DFT results

crystal	space group	case	theory	remark	result
Ti-substituted C54-TiSi2(111) (Si-terminated, one Si → Ti, site depth 4.4 Å)	-	a < b < c setting	rev-vdW-DF2	the clean surface is partly reconstructed	vertical position of Ti above the clean surface's outermost atoms -4.37 Å; displacement Δr of Ti from its nominal lattice site 0.09 Å; nearest Ti–Si separation 2.53 Å; d_Ti–Ti (Ti atom to closest Ti) 2.63 Å; q_Bader(Ti) 0.87 e; maximal displacement magnitude among host atoms 0.14 Å
Mg and Sn co-doped wurtzite GaN (4.17% and 4.17% of cation sites, respectively)	-	cell and ions relaxed to zero stress, single Ga44Mg2Sn2N48 SQS cell	HSE	this method missed its lab check	theoretical energy gap (counting any defect levels) 2.97 eV
gas-phase electron-impact dissociative ionization BH2F + e⁻ → F⁺ + BH2 + 2e⁻	-	-	B2GP-PLYP-D3(BJ)//ωB97X-D3(BJ)	not checked against measurements	thermochemical threshold at 0 K 24.58 eV
CH2NH2* → CH2NH* + H* on Co/Si-terminated CoSi2(110)	-	-	rev-vdW-DF2	-	breaking N-H bond distance at the TS 1.49 Å; imaginary frequency of the transition state (magnitude, rigid slab) 1259 cm^-1; total net Bader charge of the adsorbed species in the TS geometry -1.07 e; zero-point energy correction to the forward activation energy -0.23 eV
TiCl4 on the bare NiO(100) surface	-	intact molecule, surface coverage 0.73 nm^-2	RPBE-D3//r2SCAN+rVV10	not checked against measurements; no Hubbard U	adsorbate binding energy Eb (more negative = stronger binding) -2.31 eV
amorphous SiO2 (1.4 free OH nm⁻²)	-	recoil ejection of H from the surface, outermost H atom with 1 H-O bond to the surface, recoil along the outward surface normal, 1.45 nm² cell, 0 K	RPBE on r2SCAN geometries	not checked against measurements; a learned potential made the glass	energy to remove a neutral H atom to infinity without relaxation 5.17 eV
amorphous Al2O3 with 7.2×10¹⁴ OH/cm²	-	reaction ethanedithiol → C2H5S2* + H* (by S-H scission; ethanedithiol = 1,2-ethanedithiol), 1.11 nm² supercell	r2SCAN+rVV10	one patch of a glass that a learned potential made; the slab has a lower form	H–O separation at the saddle point for the bond that forms 1.21 Å; S–Al separation at the saddle point for the bond that forms 2.42 Å; S–H separation at the saddle point for the bond that breaks 1.68 Å; minimum possible magnitude of the transition state's imaginary frequency 728 cm^-1
gaseous IrF5	-	name: iridium pentafluoride	ωB97M-V//ωB97X-D3(BJ)	-	electronic energy of the quintet relative to the triplet 0.30 eV
zinc-blende SiC	-	point defect C_i, 3C polytype, charge +1, spin 1/2, about D2 symmetry, nucleus: C with 1 C at 1.31 Å and 2 Si at 1.83 Å, part of the defect and with the most spin, mean of 2 alike	r2SCAN on HSE06 geometries	in a test radical the isotropic part was over 25% off the all-electron value	isotropic ¹³C hyperfine coupling constant 54.5 MHz; anisotropic ¹³C HFC A_aniso (A∥ = A_iso + 2A_aniso) 42.3 MHz
WCl4	C2/m, no. 12	-	optB88-vdW//rev-vdW-DF2	not checked against measurements; has imaginary modes	Gibbs energy of formation, harmonic approximation, 200 °C, Cl2 pressure 1 bar, from solid W -0.769 eV per atom; Gibbs energy of formation, harmonic approximation, 300 °C, Cl2 pressure 1 bar, from solid W -0.705 eV per atom; Gibbs energy of formation, harmonic approximation, 400 °C, Cl2 pressure 1 bar, from solid W -0.642 eV per atom
substitutional S on the Al site at the RuAl(110)/Ti(0001) coincidence interface	-	1 solute per 1.26 nm², 10:18 surface unit cell match, twist angle 5.3°, Ti strain -2.2% and -4.2%	r²SCAN	this method missed its lab check; an idealized interface, with no sites tried inside the Ti; the conductor would break within itself first	Rice-Wang strengthening energy per solute atom (positive = strengthening, negative = embrittling), solute remaining on the RuAl surface -0.95 eV; change in work of separation per unit area, solute on the RuAl fracture surface -0.12 J m-2
amorphous multicomponent oxide with In, Ga and Zn cations in a mole ratio of 4:2:3	-	O atom (bonded to 2 In and 1 Zn; 4.00 Å from the defect) at interstitial H (charge -1; as a hydroxyl; nearest metals In at 2.3 Å, Zn at 2.5 Å, In at 2.6 Å, Zn at 2.8 Å and In at 2.9 Å)	HSE06 on r2SCAN geometries	such values missed their lab check; a learned potential made the glass; metals trap two of the electrons, and in HSE06 such forms are almost never as stable as charge +1; includes a lasting rearrangement of the glass	nuclear quadrupole coupling constant C_Q of ¹⁷O -2.73 MHz
one Rh atom on free-standing monolayer 1H-MoS2 with two S vacancies, one in each face and as close as they can be, at 2% biaxial tension	-	where it lands, in a periodic sheet of 79 atoms	r2SCAN+rVV10	-	HOMO level, with the atom-side vacuum level as zero -5.73 eV; bottom empty electronic level, measured from the vacuum level on the side where the atom sits -5.03 eV
polar Pca2₁ phase of Hf0.5Zr0.5O2 with 6.25 cat.% Y and compensating vacancies on 1.56% of O sites	-	film orientation (001), biaxial strain +3%, one Hf15Zr15Y2O63 SQS, switching path: uniform, via Pbcm, oxygen through the cation planes	r2SCAN+rVV10	this method missed its lab check; real films switch at far lower fields	intrinsic coercive field for forward switching, from the steepest slope of the energy path 16.3 MV/cm; intrinsic switching field from the maximum slope of the energy path, backward 15.2 MV/cm
TiN(111), with a full layer of O in the places of the next N, and H on one O in three	-	surface O atom (bonded to H and 3 Ti; level with the surface's top heavy atom; one of 4 alike)	r2SCAN+rVV10	an idealized termination	length of the O–H bond 0.96 Å; length of the O–Ti bond 2.13 Å
β-Si3N4(0001) functionalized with 6.0 NH2 and 6.0 NH per square nanometer	-	reaction N-H* + SiHCl3 → N-SiCl3* + H2 (first ligand exchange), 1.50 nm² supercell	RPBE//r2SCAN+rVV10	not checked against measurements	E_ads before reaction (negative = bound) 0.42 eV; overall reaction energy ΔE (isolated reactants → isolated products) -0.28 eV; pre-desorption reaction energy E_rxn (vs. separated reactants) -0.27 eV; energy required to desorb the gaseous product -0.02 eV
MoF6 on amorphous Si2N2O with NH2, OH and NH surface densities of 1.7, 3.4 and 3.4 nm⁻²	-	intact molecule, surface coverage 0.85 nm^-2	r2SCAN+rVV10	one small patch, and a learned potential made the glass; the surface is metastable, as it has a lower form	net charge of the adsorbed species by Bader partitioning -0.31 e; adsorption-induced change in vacuum level, ΔE_vac 0.67 eV
unpassivated, adsorbate-free Si(001) surface, 2×1	-	reaction Sb (second layer) + Si (top layer) → Sb (top layer) + Si (second layer) (direct exchange between the top two layers; the two bonded atoms swap places directly, with no adatom or vacancy to help), 2.36 nm² surface cell	r2SCAN+rVV10	a bare dimer is flat rather than buckled in some state	ZPE contribution to the reaction energy ΔE 0.02 eV
amorphous Ga2O3	-	H atom (neighbours Ga at 1.64 Å (which has 4 O), Ga at 1.65 Å (4 O); nearest O at 2.19 and 2.21 Å) at interstitial H (charge -1; as H on metal; nearest metals Ga at 1.6 Å, Ga at 1.7 Å, Ga at 2.5 Å, Ga at 2.6 Å and Ga at 3.2 Å)	r²SCAN	such values missed their lab check, which had only other elements; a learned potential made the glass; usually not the lowest form at this charge	NQCC C_Q for ²H 0.105 MHz; electric-field-gradient (EFG) asymmetry η 0.05
ThCr2Si2-type BaRh2As2	-	after r2SCAN structural relaxation	r2SCAN with spin–orbit coupling + Boltzmann transport with a constant mean free path	not checked against measurements	three-axis average of the transverse orbital MR at a field-mean free path product of 100 T nm 0.74 %; three-axis average of the transverse orbital MR at a field-mean free path product of 1000 T nm 30 %; longitudinal Lorentz-force magnetoresistance Δρ/ρ0 (three-axis mean, B × mean free path = 100 T nm) 0.31 %; longitudinal Lorentz-force magnetoresistance Δρ/ρ0 (three-axis mean, B × mean free path = 1000 T nm) 12 %
single Cu adatom on Cu(111) with a 3:1 Cu:Pd mixed surface layer	-	-	transition-state theory on PBEsol with r2SCAN+rVV10's prefactor	not checked against measurements; the added element's arrangement is assumed; only a scale, as the barrier is under 3 kT	surface-diffusion hop rate per path, lowest-barrier direction, 400 °C 1.2e+11 s⁻¹
amorphous In-Ga oxide (In:Ga = 3:1)	-	O atom (neighbours Ga at 2.02 Å (which has 4 O), In at 2.16 Å (5 O), In at 2.22 Å (5 O), In at 2.26 Å (5 O); 2.65 Å from the defect) at an O vacancy (charge +1; the missing O was bonded to 4 In; nearest metals In at 2.2 Å, In at 2.3 Å, In at 2.3 Å, In at 2.4 Å and In at 3.6 Å)	r²SCAN	a learned potential made the glass; it may ionize in a larger cell; this form is never the stable one in HSE06	site-projected s spin magnetisation (PAW sphere) 0.007 electrons; np↑ − np↓ within the atomic PAW sphere 0.033 electrons
ScF3(100) at its fivefold site	-	ligand transfer F* + Hacac → acac* + HF, which hands acac to a top Sc atom (originally bonded to 5 F), 1.62 nm² surface cell	transition-state theory on HSE06-D3(BJ)//r2SCAN+rVV10	r2SCAN+rVV10 missed its lab check on barriers; a higher saddle may lie on the way; a lower path may exist; the products lie above the transition state	log10 of the first-order rate constant in s⁻¹ for reaction of the adsorbed reactant at 150 °C 0.6; log10 of the first-order rate constant in s⁻¹ for reaction of the adsorbed reactant at 250 °C 2.8; log10 of the first-order rate constant in s⁻¹ for reaction of the adsorbed reactant at 350 °C 4.3
aqueous conversion of [Ni(C6H8N3O2)(H2O)3]⁺ (octahedral, triplet, ligand bound by 1 amine N, 1 carboxyl O and 1 ring N, protonated at ring N) to [Ni(C6H8N3O2)(H2O)4]⁺ (octahedral, triplet, ligand bound by 1 amine N and 1 ring N, protonated at ring N)	-	balanced by liquid water; ligand, in any protonation state: L-histidinate	ωB97M-V/SMD//B3LYP-D4 with no outer waters	not checked against measurements	standard-state Gibbs free energy change (25 °C) 22.2 kJ mol⁻¹
monoclinic HfO2	-	point defect Ir_i, total magnetic moment 0 μB for q = +3 and 1 μB for q = +2	HISS + one-dimensional multiphonon theory with HSE06 coupling	a lower electronic state was found; an unsure charge correction; from an extrapolated curve; other routes probably dominate; such values missed their lab check badly, and real capture can be far faster	electron capture cross-section σn at room temperature via direct multiphonon emission, defect charge q = +3 before capture 1.7e-20 cm²
diamond-cubic Ge	-	point defect Mn_Ge, total magnetic moment 4 μB for q = -1 and 5 μB for q = -2	HSE	such barriers missed their lab check, and real ones can be far lower	classical thermal barrier for electron capture from the 1D configuration-coordinate model, starting charge state -1 0.41 eV; Marcus barrier for electron capture in charge state -1 0.55 eV; Marcus activation energy for hole capture by the defect in charge state -2 0.45 eV
near-interface N dangling bond back-bonded to two Si for Si3N4 on Si(001)	-	3.1 Å into the amorphous Si3N4 from interface 1, total charge 0, reaction: N• + H2 → N-H + H	HISS	one path at one site in one model; not checked against measurements	transition-state energy relative to the isolated neutral dangling bond and gas-phase H2 0.61 eV; ΔE(∞), reactants and products each at infinite separation -0.35 eV
dissociative electron attachment to gas-phase AlH(NH3) producing AlH⁻ and NH3	-	-	r2SCAN-D4//ωB97X-D3(BJ)	not checked against measurements	thermochemical threshold at 0 K 0.18 eV
amorphous In-Ga-Zn oxide (In:Ga:Zn = 10:1:1)	-	In atom (bonded to 5 O; 3.15 Å from the defect) at interstitial H (charge +1; as a hydroxyl; nearest metals In at 2.5 Å, In at 2.6 Å, In at 2.8 Å, In at 2.9 Å and In at 2.9 Å)	LAK on r2SCAN geometries	such values missed their lab check, which had only other elements; a learned potential made the glass; the structure isn't a minimum in HSE06; includes a lasting rearrangement of the glass	¹¹⁵In nuclear quadrupole coupling constant (C_Q) 158 MHz
gas-phase ion-pair dissociation e⁻ + WH2F2 → WH2F⁺ + F⁻ + e⁻	-	-	PBE0-D3(BJ)//ωB97X-D3(BJ)	not checked against measurements; a ground state's spin is unsure	thermochemical threshold at 0 K 11.00 eV
parallel bilayer of H-MoTe2 midway between AbA BcB and AbA CaC stacking	-	anion sites in capitals, lowest plane first, at a biaxial strain of +1%	rev-vdW-DF2	not checked against measurements; sensitive to the choice of valence shells	ΔE_tot w.r.t. AbA BcB stacking 23.77 meV per unit cell; interlayer gap Δz between the interfacial atomic planes 3.567 Å
free-standing (010) slab of polar orthorhombic (Pca21) Hf0.5Zr0.5O2 with 6 cation layers	-	alternating hafnium and zirconium planes, polar along c, 2 by 1 cell, both faces bare	r2SCAN on r2SCAN+rVV10 geometries	not checked against measurements	E_surf (mean of both faces) 1.76 J m-2; energy above the bulk monoclinic (P21/c) polymorph 542.3 meV per cation; bulk energy difference ΔE, parent phase minus monoclinic (P21/c) phase 54.6 meV per cation; absolute vacuum-level difference between the two surfaces 0.00 eV